Relaxed structures from a DFT study of Al(N(CH3)2)3 adsorbed on Al-terminated D023-ZrAl3(110)

They can include metastable forms and reference structures, such as a clean host or a free molecule. Learned potentials proposed many of the starting structures, and made any amorphous part.

A slab (Al111C6H18N3Zr30), relaxed in rev-vdW-DF2 with the first 80 atoms held:
168
Lattice="16.5987 0 0 -7.5872 14.7631 0 0 0 27.5" pbc="T T F"
Al 8.299 0 6
Al 15.389 0.738 6
Al 5.881 1.476 6
Al 12.971 2.215 6
Al 3.462 2.953 6
Al 10.552 3.691 6
Al 1.044 4.429 6
Al 8.134 5.167 6
Al -1.375 5.905 6
Al 5.715 6.643 6
Al -3.794 7.382 6
Al 3.296 8.12 6
Al 10.386 8.858 6
Al 0.878 9.596 6
Al 7.968 10.334 6
Al -1.541 11.072 6
Al 5.549 11.81 6
Al -3.959 12.549 6
Al 3.131 13.287 6
Al -6.378 14.025 6
Al 3.546 0.37 7.417
Zr 10.692 1.2 7.417
Zr 1.07 1.753 7.417
Al 8.216 2.583 7.417
Al -1.292 3.323 7.417
Zr 5.854 4.153 7.417
Zr 12.831 4.705 7.417
Al 3.379 5.535 7.417
Al 10.47 6.275 7.417
Zr 1.017 7.105 7.417
Zr 7.994 7.658 7.417
Al -1.458 8.488 7.417
Al 5.633 9.228 7.417
Zr -3.82 10.058 7.417
Zr 3.157 10.611 7.417
Al 10.303 11.441 7.417
Al 0.796 12.181 7.417
Zr 7.942 13.011 7.417
Zr -1.68 13.563 7.417
Al 5.466 14.393 7.417
Al 8.299 0 8.834
Al 15.389 0.738 8.834
Al 5.881 1.476 8.834
Al 12.971 2.215 8.834
Al 3.462 2.953 8.834
Al 10.552 3.691 8.834
Al 1.044 4.429 8.834
Al 8.134 5.167 8.834
Al -1.375 5.905 8.834
Al 5.715 6.643 8.834
Al -3.794 7.382 8.834
Al 3.296 8.12 8.834
Al 10.386 8.858 8.834
Al 0.878 9.596 8.834
Al 7.968 10.334 8.834
Al -1.541 11.072 8.834
Al 5.549 11.81 8.834
Al -3.959 12.549 8.834
Al 3.131 13.287 8.834
Al -6.378 14.025 8.834
Zr 3.488 0.276 10.25
Al 10.634 1.106 10.25
Al 1.127 1.846 10.25
Zr 8.273 2.676 10.25
Zr -1.349 3.229 10.25
Al 5.797 4.059 10.25
Al 12.889 4.799 10.25
Zr 3.436 5.629 10.25
Zr 10.413 6.182 10.25
Al 0.96 7.012 10.25
Al 8.051 7.752 10.25
Zr -1.401 8.582 10.25
Zr 5.576 9.134 10.25
Al -3.877 9.964 10.25
Al 3.214 10.704 10.25
Zr 10.36 11.534 10.25
Zr 0.738 12.087 10.25
Al 7.885 12.917 10.25
Al -1.623 13.657 10.25
Zr 5.523 14.487 10.25
Al 3.455 2.954 11.55
Al 5.884 1.472 11.577
Al 1.038 4.432 11.638
Al -1.374 5.902 11.559
Al -3.788 7.382 11.579
Al 10.385 8.859 11.58
Al 7.969 10.338 11.58
Al 5.546 11.811 11.585
Al 3.13 13.286 11.585
Al 0.716 14.76 11.583
Al 15.376 0.753 11.725
Al 12.992 2.205 11.726
Al 10.541 3.698 11.719
Al 8.162 5.153 11.717
Al 5.717 6.642 11.688
Al 3.309 8.101 11.725
Al 0.865 9.601 11.705
Al -1.531 11.068 11.712
Al -3.979 12.563 11.719
Al -6.365 14.017 11.719
Zr 5.86 4.126 13.033
Zr 8.007 7.672 13.043
Zr -3.844 10.057 13.042
Zr -1.673 13.574 13.049
Zr 10.692 1.187 13.052
Zr 1.087 1.766 13.053
Zr 12.841 4.721 13.054
Zr 0.994 7.105 13.083
Zr 3.148 10.597 13.071
Zr 7.931 13.005 13.053
Al -1.442 8.588 13.309
Al 3.498 0.275 13.408
Al 8.273 2.654 13.402
Al -1.297 3.296 13.405
Al 3.425 5.611 13.384
Al 10.421 6.196 13.408
Al 10.342 11.524 13.411
Al 0.747 12.113 13.393
Al 5.517 14.476 13.415
Al 5.561 9.118 13.477
Al 5.893 1.468 14.225
Al 3.489 2.92 14.164
Al -1.397 5.966 14.184
Al 12.789 7.394 14.227
Al 10.38 8.862 14.23
Al 7.957 10.335 14.225
Al 5.542 11.803 14.235
Al 3.133 13.275 14.234
Al 0.717 14.759 14.233
Al 1.1 4.424 14.427
Al 8.152 5.152 14.549
Al 5.754 6.604 14.464
Al 0.834 9.61 14.502
Al -1.543 11.068 14.534
Al 15.386 0.771 14.557
Al 12.999 2.219 14.559
Al 10.549 3.693 14.554
Al -3.972 12.55 14.556
Al -6.372 14.029 14.556
Al 3.263 8.107 14.713
Al 1.105 6.83 16.098
H -1.539 8.372 16.156
N 1.152 4.816 16.399
H 3.231 4.38 16.59
H -0.976 4.85 16.641
N 2.875 7.705 16.645
H 4.243 6.076 16.77
H -0.218 3.247 16.867
C -0.093 4.331 17.045
H 1.789 9.515 17.011
H 2.146 3.056 17.075
C 2.279 4.153 17.088
C -1.332 8.148 17.213
C 3.95 6.968 17.338
N -0.089 7.43 17.356
C 2.646 8.954 17.414
H 3.537 9.606 17.362
H 4.846 7.606 17.45
H -2.197 7.57 17.61
H -1.319 9.117 17.76
H -0.066 4.51 18.132
H 2.347 4.476 18.143
H 3.631 6.653 18.349
H 2.432 8.726 18.471
C 0.187 7.158 18.753
H 1.132 6.601 18.877
H -0.617 6.555 19.227
H 0.273 8.092 19.349

A slab (Al111C6H18N3Zr30), relaxed in rev-vdW-DF2 with the first 80 atoms held:
168
Lattice="16.5987 0 0 -7.5872 14.7631 0 0 0 27.5" pbc="T T F"
Al 8.299 0 6
Al 15.389 0.738 6
Al 5.881 1.476 6
Al 12.971 2.215 6
Al 3.462 2.953 6
Al 10.552 3.691 6
Al 1.044 4.429 6
Al 8.134 5.167 6
Al -1.375 5.905 6
Al 5.715 6.643 6
Al -3.794 7.382 6
Al 3.296 8.12 6
Al 10.386 8.858 6
Al 0.878 9.596 6
Al 7.968 10.334 6
Al -1.541 11.072 6
Al 5.549 11.81 6
Al -3.959 12.549 6
Al 3.131 13.287 6
Al -6.378 14.025 6
Al 3.546 0.37 7.417
Zr 10.692 1.2 7.417
Zr 1.07 1.753 7.417
Al 8.216 2.583 7.417
Al -1.292 3.323 7.417
Zr 5.854 4.153 7.417
Zr 12.831 4.705 7.417
Al 3.379 5.535 7.417
Al 10.47 6.275 7.417
Zr 1.017 7.105 7.417
Zr 7.994 7.658 7.417
Al -1.458 8.488 7.417
Al 5.633 9.228 7.417
Zr -3.82 10.058 7.417
Zr 3.157 10.611 7.417
Al 10.303 11.441 7.417
Al 0.796 12.181 7.417
Zr 7.942 13.011 7.417
Zr -1.68 13.563 7.417
Al 5.466 14.393 7.417
Al 8.299 0 8.834
Al 15.389 0.738 8.834
Al 5.881 1.476 8.834
Al 12.971 2.215 8.834
Al 3.462 2.953 8.834
Al 10.552 3.691 8.834
Al 1.044 4.429 8.834
Al 8.134 5.167 8.834
Al -1.375 5.905 8.834
Al 5.715 6.643 8.834
Al -3.794 7.382 8.834
Al 3.296 8.12 8.834
Al 10.386 8.858 8.834
Al 0.878 9.596 8.834
Al 7.968 10.334 8.834
Al -1.541 11.072 8.834
Al 5.549 11.81 8.834
Al -3.959 12.549 8.834
Al 3.131 13.287 8.834
Al -6.378 14.025 8.834
Zr 3.488 0.276 10.25
Al 10.634 1.106 10.25
Al 1.127 1.846 10.25
Zr 8.273 2.676 10.25
Zr -1.349 3.229 10.25
Al 5.797 4.059 10.25
Al 12.889 4.799 10.25
Zr 3.436 5.629 10.25
Zr 10.413 6.182 10.25
Al 0.96 7.012 10.25
Al 8.051 7.752 10.25
Zr -1.401 8.582 10.25
Zr 5.576 9.134 10.25
Al -3.877 9.964 10.25
Al 3.214 10.704 10.25
Zr 10.36 11.534 10.25
Zr 0.738 12.087 10.25
Al 7.885 12.917 10.25
Al -1.623 13.657 10.25
Zr 5.523 14.487 10.25
Al 10.383 8.866 11.524
Al 5.876 1.476 11.58
Al 3.454 2.954 11.583
Al 1.043 4.429 11.587
Al -1.369 5.902 11.581
Al -3.789 7.376 11.575
Al 7.967 10.334 11.599
Al 5.549 11.812 11.646
Al 3.135 13.284 11.569
Al 0.706 14.762 11.58
Al 15.39 0.73 11.676
Al 12.984 2.206 11.708
Al 10.534 3.703 11.715
Al 8.146 5.152 11.714
Al 5.698 6.66 11.722
Al 3.322 8.122 11.731
Al 0.871 9.609 11.723
Al -1.516 11.064 11.719
Al -3.97 12.555 11.717
Al -6.356 14.004 11.743
Zr 10.664 1.201 13.036
Zr 12.843 4.714 13.039
Zr 8.017 7.654 13.034
Zr -3.805 10.035 13.033
Zr 1.059 1.732 13.086
Zr 5.84 4.147 13.05
Zr 1.024 7.097 13.053
Zr 3.171 10.644 13.077
Zr 7.932 12.98 13.067
Zr -1.692 13.575 13.06
Al 5.473 14.453 13.276
Al 8.25 2.666 13.406
Al -1.331 3.274 13.365
Al 3.434 5.625 13.415
Al 10.423 6.155 13.403
Al -1.393 8.566 13.404
Al 5.653 9.261 13.443
Al 10.369 11.514 13.362
Al 0.733 12.104 13.405
Al 3.443 0.24 13.541
Al 10.456 8.777 14.115
Al 8.276 0.013 14.228
Al 5.858 1.477 14.224
Al 3.455 2.945 14.233
Al 1.053 4.422 14.238
Al -1.364 5.905 14.232
Al -3.765 7.367 14.217
Al 3.077 13.314 14.201
Al 8.109 10.244 14.325
Al 15.333 0.772 14.414
Al 12.972 2.21 14.508
Al 5.523 11.967 14.476
Al 10.543 3.684 14.555
Al 8.136 5.164 14.555
Al 5.719 6.682 14.551
Al 3.341 8.138 14.566
Al 0.882 9.605 14.559
Al -1.527 11.061 14.557
Al -3.968 12.508 14.558
Al -6.53 13.99 14.833
Al 7.904 12.402 15.968
H 10.454 10.925 16.239
H 5.919 14.572 16.156
N 8.364 10.498 16.342
N 5.955 12.455 16.477
H 10.053 9.231 16.608
H 6.567 9.364 16.581
H 4.394 13.887 16.749
H 15.443 0.432 16.787
C 9.751 10.284 16.788
N 9.314 13.614 16.789
C 5.494 13.816 16.831
H 8.05 8.506 16.976
C 7.548 9.487 17.052
H 5.26 10.516 17.089
H -5.548 12.466 17.292
C 16.276 0.048 17.4
C 5.26 11.553 17.432
H 0.41 0.866 17.502
H 4.202 11.86 17.507
C -6.217 13.209 17.737
H 9.852 10.467 17.873
H 5.772 14.064 17.872
H -5.603 14.091 17.992
H 7.422 9.735 18.121
H 5.703 11.606 18.442
H 8.28 14.573 18.399
H 9.961 12.805 18.675

A slab (Al111C6H18N3Zr30), relaxed in rev-vdW-DF2 with the first 80 atoms held:
168
Lattice="16.5987 0 0 -7.5872 14.7631 0 0 0 27.5" pbc="T T F"
Al 8.299 0 6
Al 15.389 0.738 6
Al 5.881 1.476 6
Al 12.971 2.215 6
Al 3.462 2.953 6
Al 10.552 3.691 6
Al 1.044 4.429 6
Al 8.134 5.167 6
Al -1.375 5.905 6
Al 5.715 6.643 6
Al -3.794 7.382 6
Al 3.296 8.12 6
Al 10.386 8.858 6
Al 0.878 9.596 6
Al 7.968 10.334 6
Al -1.541 11.072 6
Al 5.549 11.81 6
Al -3.959 12.549 6
Al 3.131 13.287 6
Al -6.378 14.025 6
Al 3.546 0.37 7.417
Zr 10.692 1.2 7.417
Zr 1.07 1.753 7.417
Al 8.216 2.583 7.417
Al -1.292 3.323 7.417
Zr 5.854 4.153 7.417
Zr 12.831 4.705 7.417
Al 3.379 5.535 7.417
Al 10.47 6.275 7.417
Zr 1.017 7.105 7.417
Zr 7.994 7.658 7.417
Al -1.458 8.488 7.417
Al 5.633 9.228 7.417
Zr -3.82 10.058 7.417
Zr 3.157 10.611 7.417
Al 10.303 11.441 7.417
Al 0.796 12.181 7.417
Zr 7.942 13.011 7.417
Zr -1.68 13.563 7.417
Al 5.466 14.393 7.417
Al 8.299 0 8.834
Al 15.389 0.738 8.834
Al 5.881 1.476 8.834
Al 12.971 2.215 8.834
Al 3.462 2.953 8.834
Al 10.552 3.691 8.834
Al 1.044 4.429 8.834
Al 8.134 5.167 8.834
Al -1.375 5.905 8.834
Al 5.715 6.643 8.834
Al -3.794 7.382 8.834
Al 3.296 8.12 8.834
Al 10.386 8.858 8.834
Al 0.878 9.596 8.834
Al 7.968 10.334 8.834
Al -1.541 11.072 8.834
Al 5.549 11.81 8.834
Al -3.959 12.549 8.834
Al 3.131 13.287 8.834
Al -6.378 14.025 8.834
Zr 3.488 0.276 10.25
Al 10.634 1.106 10.25
Al 1.127 1.846 10.25
Zr 8.273 2.676 10.25
Zr -1.349 3.229 10.25
Al 5.797 4.059 10.25
Al 12.889 4.799 10.25
Zr 3.436 5.629 10.25
Zr 10.413 6.182 10.25
Al 0.96 7.012 10.25
Al 8.051 7.752 10.25
Zr -1.401 8.582 10.25
Zr 5.576 9.134 10.25
Al -3.877 9.964 10.25
Al 3.214 10.704 10.25
Zr 10.36 11.534 10.25
Zr 0.738 12.087 10.25
Al 7.885 12.917 10.25
Al -1.623 13.657 10.25
Zr 5.523 14.487 10.25
Al 8.298 0.001 11.577
Al 5.881 1.482 11.582
Al 3.458 2.95 11.589
Al 1.043 4.424 11.589
Al -1.37 5.907 11.581
Al -3.792 7.381 11.577
Al 10.379 8.861 11.582
Al 7.965 10.336 11.579
Al 5.553 11.808 11.57
Al 3.137 13.282 11.583
Al 15.369 0.739 11.72
Al 12.961 2.223 11.679
Al 10.522 3.713 11.717
Al 8.143 5.162 11.72
Al 5.697 6.656 11.727
Al 3.316 8.109 11.726
Al 0.869 9.601 11.72
Al -1.507 11.055 11.716
Al -3.947 12.544 11.677
Al -6.369 14.007 11.718
Zr 10.658 1.194 13.03
Zr 12.83 4.739 13.036
Zr -3.81 10.024 13.029
Zr -1.649 13.577 13.036
Zr 1.057 1.731 13.082
Zr 5.841 4.144 13.055
Zr 1.016 7.089 13.054
Zr 8 7.676 13.057
Zr 3.17 10.623 13.055
Zr 7.945 13.018 13.136
Al 10.388 11.529 13.341
Al 5.508 14.514 13.348
Al 3.5 0.271 13.424
Al 8.25 2.663 13.401
Al -1.358 3.237 13.422
Al 3.423 5.607 13.408
Al 10.417 6.205 13.408
Al -1.402 8.554 13.401
Al 5.599 9.172 13.416
Al 0.757 12.101 13.408
Al 8.298 0.003 14.23
Al 5.874 1.476 14.23
Al 3.449 2.936 14.238
Al 1.035 4.41 14.238
Al -1.372 5.899 14.23
Al -3.789 7.382 14.23
Al 10.399 8.861 14.229
Al 8.012 10.345 14.223
Al 5.537 11.854 14.205
Al 3.128 13.298 14.228
Al 12.894 2.267 14.441
Al -3.878 12.502 14.435
Al 10.521 3.705 14.546
Al -1.514 11.051 14.545
Al 15.329 0.784 14.647
Al 8.137 5.164 14.553
Al 5.698 6.657 14.56
Al 3.317 8.112 14.56
Al 0.874 9.597 14.553
Al -6.312 13.985 14.639
Al 8.158 13.349 16.266
H 10.17 11.414 16.398
H 5.534 14.235 16.392
H 6.281 10.893 16.521
N 15.022 0.431 16.587
N -6.473 13.542 16.588
H 13.046 1.172 16.933
H -4.874 12.154 16.879
C 13.622 0.228 17.017
H 1.622 0.802 17.028
C -5.975 12.213 17.002
H -0.025 1.814 17.057
H -4.694 14.382 17.378
C -5.785 14.556 17.416
C 15.607 1.479 17.451
H 14.938 2.359 17.468
C 6.51 11.21 17.555
N 7.503 12.258 17.576
H 5.55 11.523 18.022
H 6.855 10.305 18.097
H 10.391 12.021 18.063
H 5.995 14.657 18.068
H 15.737 1.127 18.489
H -6.1 14.51 18.473
C 7.834 12.61 18.946
H 8.567 13.431 18.985
H 8.268 11.751 19.5
H 6.941 12.938 19.522

A slab (Al111C6H18N3Zr30), relaxed in rev-vdW-DF2 with the first 80 atoms held:
168
Lattice="16.5987 0 0 -7.5872 14.7631 0 0 0 27.5" pbc="T T F"
Al 8.299 0 6
Al 15.389 0.738 6
Al 5.881 1.476 6
Al 12.971 2.215 6
Al 3.462 2.953 6
Al 10.552 3.691 6
Al 1.044 4.429 6
Al 8.134 5.167 6
Al -1.375 5.905 6
Al 5.715 6.643 6
Al -3.794 7.382 6
Al 3.296 8.12 6
Al 10.386 8.858 6
Al 0.878 9.596 6
Al 7.968 10.334 6
Al -1.541 11.072 6
Al 5.549 11.81 6
Al -3.959 12.549 6
Al 3.131 13.287 6
Al -6.378 14.025 6
Al 3.546 0.37 7.417
Zr 10.692 1.2 7.417
Zr 1.07 1.753 7.417
Al 8.216 2.583 7.417
Al -1.292 3.323 7.417
Zr 5.854 4.153 7.417
Zr 12.831 4.705 7.417
Al 3.379 5.535 7.417
Al 10.47 6.275 7.417
Zr 1.017 7.105 7.417
Zr 7.994 7.658 7.417
Al -1.458 8.488 7.417
Al 5.633 9.228 7.417
Zr -3.82 10.058 7.417
Zr 3.157 10.611 7.417
Al 10.303 11.441 7.417
Al 0.796 12.181 7.417
Zr 7.942 13.011 7.417
Zr -1.68 13.563 7.417
Al 5.466 14.393 7.417
Al 8.299 0 8.834
Al 15.389 0.738 8.834
Al 5.881 1.476 8.834
Al 12.971 2.215 8.834
Al 3.462 2.953 8.834
Al 10.552 3.691 8.834
Al 1.044 4.429 8.834
Al 8.134 5.167 8.834
Al -1.375 5.905 8.834
Al 5.715 6.643 8.834
Al -3.794 7.382 8.834
Al 3.296 8.12 8.834
Al 10.386 8.858 8.834
Al 0.878 9.596 8.834
Al 7.968 10.334 8.834
Al -1.541 11.072 8.834
Al 5.549 11.81 8.834
Al -3.959 12.549 8.834
Al 3.131 13.287 8.834
Al -6.378 14.025 8.834
Zr 3.488 0.276 10.25
Al 10.634 1.106 10.25
Al 1.127 1.846 10.25
Zr 8.273 2.676 10.25
Zr -1.349 3.229 10.25
Al 5.797 4.059 10.25
Al 12.889 4.799 10.25
Zr 3.436 5.629 10.25
Zr 10.413 6.182 10.25
Al 0.96 7.012 10.25
Al 8.051 7.752 10.25
Zr -1.401 8.582 10.25
Zr 5.576 9.134 10.25
Al -3.877 9.964 10.25
Al 3.214 10.704 10.25
Zr 10.36 11.534 10.25
Zr 0.738 12.087 10.25
Al 7.885 12.917 10.25
Al -1.623 13.657 10.25
Zr 5.523 14.487 10.25
Al 8.3 -0.001 11.579
Al 5.875 1.476 11.579
Al 3.461 2.956 11.556
Al 1.049 4.426 11.64
Al -1.368 5.904 11.552
Al -3.797 7.386 11.577
Al 10.383 8.862 11.583
Al 7.968 10.335 11.585
Al 5.553 11.81 11.585
Al 3.13 13.283 11.58
Al 15.377 0.756 11.724
Al 12.968 2.216 11.686
Al 10.524 3.705 11.717
Al 8.145 5.16 11.719
Al 5.694 6.653 11.725
Al 3.31 8.104 11.725
Al 0.865 9.603 11.719
Al -1.521 11.058 11.719
Al -3.969 12.553 11.712
Al -6.364 14.02 11.707
Zr 10.678 1.186 13.042
Zr 12.826 4.733 13.032
Zr -3.826 10.047 13.049
Zr -1.657 13.564 13.042
Zr 1.094 1.753 13.083
Zr 5.846 4.137 13.053
Zr 1.001 7.091 13.054
Zr 7.994 7.671 13.052
Zr 3.168 10.616 13.053
Zr 7.951 13.024 13.072
Al 3.528 0.267 13.311
Al 8.265 2.662 13.408
Al -1.337 3.249 13.383
Al 3.385 5.562 13.405
Al 10.414 6.204 13.402
Al -1.411 8.581 13.408
Al 5.582 9.145 13.415
Al 10.352 11.509 13.395
Al 0.756 12.096 13.411
Al 5.536 14.502 13.474
Al 5.897 1.463 14.226
Al 3.486 2.891 14.178
Al -1.4 5.936 14.167
Al 12.793 7.389 14.225
Al 10.381 8.863 14.233
Al 7.966 10.346 14.234
Al 5.556 11.818 14.235
Al 3.141 13.286 14.225
Al 0.718 14.759 14.229
Al 0.991 4.431 14.432
Al 12.93 2.254 14.459
Al 10.534 3.706 14.549
Al -3.957 12.553 14.536
Al -6.335 14.013 14.509
Al 8.137 5.165 14.554
Al 5.688 6.638 14.559
Al 3.3 8.087 14.558
Al 0.872 9.592 14.556
Al -1.528 11.07 14.556
Al 15.418 0.753 14.705
Al 0.973 2.015 16.098
H 3.629 0.497 16.158
N 0.955 4.033 16.403
N 15.791 1.166 16.637
H 3.085 3.941 16.626
H -1.109 4.526 16.62
H 14.466 2.833 16.729
H 2.372 5.561 16.872
C 2.219 4.479 17.042
H 9.238 14.097 17.03
C -0.145 4.72 17.11
H 0.019 5.814 17.105
C 3.416 0.714 17.216
C 14.724 1.936 17.308
H 13.809 1.323 17.41
N 2.147 1.385 17.36
H 7.482 14.05 17.352
C 8.388 14.679 17.416
H 4.261 1.323 17.611
H -4.148 14.509 17.762
H 2.197 4.29 18.127
H -0.212 4.389 18.162
H 15.034 2.248 18.322
H 16.175 0.143 18.476
C 1.858 1.639 18.758
H 0.905 2.179 18.882
H 2.65 2.251 19.242
H 1.786 0.698 19.345
